Computed values

Crystal & System & Functional & Remark & lg(r_net / s⁻¹) per site, competing pathways excluded, T = 150 °C & lg(r_net / s⁻¹) per site, competing pathways excluded, T = 250 °C & lg(r_net / s⁻¹) per site, competing pathways excluded, T = 350 °C \\
\hline
methyl-functionalized amorphous SiO₂ (model of SiOCH) with 2.8 Si-CH₃/nm² and 1.4 OH/nm² & reaction O-H* + Ru(tmm)(CO)3 → O-Ru(CO)3(tmm·H)* (Ru(tmm)(CO)3 = tricarbonyl(trimethylenemethane)ruthenium) at a full inhibitor layer of tris(dimethylamino)(methyl)silane (bound by SiMe(NMe2)3 + H* → SiC5H15N2* + C2H7N; 0.7 per nm²), 1.45 nm² surface unit cell, gas-phase pressure of 10 Pa & transition-state theory on optB88-vdW//r²SCAN+rVV10 & not checked against measurements; one patch of a glass that a learned potential made; the product can fall back, so it assumes a further step that takes 1 s; the slab may have a lower form; with estimated vibrations & -16.2 & -15.7 & -15.4 \\
clean ruthenium (0001) surface & reaction HfCpCl3 → Hf(C5H5)Cl2* + Cl* (HfCpCl3 = trichloro(cyclopentadienyl)hafnium) at a full inhibitor layer of acetylacetone (enol) (bound by Hacac → C5H7O2* + ½ H2; 2.5 per nm²), less one molecule per cell,, 1.57 nm² surface unit cell, gas-phase pressure of 10 Pa & transition-state theory on optB88-vdW//r²SCAN+rVV10 & not checked against measurements; an unconfirmed saddle; the inhibitors move aside, over an unknown barrier; the product can fall back, so it assumes a further step that takes 1 s; with estimated vibrations & 4.1 & 1.6 & -1.0 \\
NH₂/NH-terminated amorphous Si₃N₄ (4.3 NH₂/nm², 4.3 NH/nm²) & reaction Mo(CO)6 → Mo(CO)5* + CO at a full inhibitor layer of butanoic acid (bound by nPrCOOH + NH2* → C4H7O2* + NH3; 4.3 per nm²), 1.16 nm² surface unit cell, gas-phase pressure of 10 Pa & transition-state theory on rev-vdW-DF2//r²SCAN+rVV10 & not checked against measurements; its edge-sharing tetrahedra may be unusually reactive; one patch of a glass that a learned potential made; the slab has a lower form; with estimated vibrations & -27.5 & -22.3 & -18.8 \\